Computed values

We ran DFT (LDA) on a (10-10) slab of Au1 In1 Y1 in P-62m, #189 (19.8 Å film) (remark: doubtful: it includes the strain energy of another functional's geometry) and found that its surface energy is 1.7 J/m².
When a (11-20) slab of Al2 C2 Cr1 Nb3 in P3m1, #156 (6.1 Å film) is calculated with DFT (r2SCAN), the net moment is 0.3 μB per atom.
When a Te-for-Cl substitution (Te_{Cl}) (site 2 of 3) in Cl3 N3 Ti1 in P-1, #2 (1 in 12) is calculated with rVV10, the substitution energy is 3.1 eV.
Experiment gives bulk BiOBr (P4/nmm) a smallest direct gap of 3.0 eV (293 K, optical absorption). We ran HSE06+D3 on a nanosheet of PbFCl-type BiOBr (3 layers) and found that its calculated smallest direct gap is 3.651 eV.
We ran SevenNet-0 (machine-learned potential) on the (10-10) surface of TiNiGa in P-62m (17.4 Å film) and found that its surface energy is 1.7 J/m².
We ran vdW-DF3-opt1 on the (101) surface of TaCu in P4/nmm (10.4 Å film) and found that its density of states within about 0.2 eV of the Fermi level is 0.793 states/eV per atom.
When a (110) slab of Cr1 Mo1 V2 in Fm-3m, #225 (10.5 Å film) is calculated with r2SCAN+rVV10, the surface energy is 3.3 J/m².
When a neutral Pt monovacancy (V_{Pt}) (site 5 of 5) in Cu4 Pt5 in P1, #1 (36-atom cell, Pt-rich) is calculated with DFT (r2SCAN), the defect formation energy is 1.4 eV.
When a (110) slab of Ga1 Mg1 Nb1 Os1 in F-43m, #216 (6.6 Å film) is calculated with MS1 (remark: doubtful: it includes the strain energy of another functional's geometry), the surface energy is 2.0 J/m².
When a neutral Cu vacancy (3-fold site) in Sr3Cu4As4 in P-3m1 (33-atom cell, from the pure elements) is calculated with SevenNet-0 (machine-learned potential), the defect formation energy is 0.4 eV.
We ran r2SCAN+SOC on HfTaAu in P4/nmm and found that its density of states within about 0.2 eV of the Fermi level is 0.751 states/eV per atom.
When a neutral K monovacancy (V_{K}) in Gd1 K1 Te2 in R-3m, #166 (28-atom cell) is calculated with hybrid DFT (HSE06) (remark: doubtful: the k-points may have missed a band edge, or a crossing of bands), the calculated widest gap near the Fermi level is 2.121 eV.